First-principles data

| compound | space group | method | remark | theoretical band gap [eV] |
|---|---|---|---|---|
| calcium ferrite-type MgAl2O4 | Pnma | GW (G0W0@r2SCAN) | - | 8.73 |
| Lu3BiO3 | C2/m | HSE06 | - | 0.49 |
| Ba2TmInSe5 | Cmc21 | HSE06 | 4f levels left out | 2.08 |
| MgBr2·H2O | Pnma | HSE06 | - | 5.77 |